Calculated properties

Formula  Symmetry  Case  Functional  Remark  Result
α-NaS  P-62m  -1% uniaxial strain parallel to [1-100]  DFT-PBE  -  mean ε$_{trans}$ 0.243 %
Sr2ZrTiO6  P4/mmm  -  DFT-PBEsol  -  elastic tensor component C$_{33}$ 340.2 GPa; elastic tensor component C$_{44}$ 89.82 GPa
rock-salt NbC  Fm-3m  at 3 GPa  DFT-PBEsol  -  N(E) within ~0.2 eV of E$_F$ 0.355 states/eV per atom; Fermi velocity averaged over the Fermi surface 8.243 10⁵ m/s; isotropically averaged Drude plasma energy 7.647 eV; (ρλ)_avg over directions 7.003 10⁻¹⁶ Ω m²
PdMnS$_2$  Pmm2  -  PET-OMat-S (machine-learned potential)  not the ground state  volume 19 Å3/atom
MoSe$_2$  -  isolated sheet  DFT-PBE  -  mean 2D Young's modulus 103.9 N/m
α-CsPbI$_3$  -  under 2 GPa  GW (G0W0 from PBE)  -  computed energy band gap 1.9 eV
BaAl$_2$SnO$_6$  P4/mmm  under 1.5 GPa  DFT (r2SCAN)  -  computed energy band gap 0.0 eV
NbCrCSi  Pmm2  -  MACE-MPA-0 (machine-learned potential)  -  volume 12 Å3/atom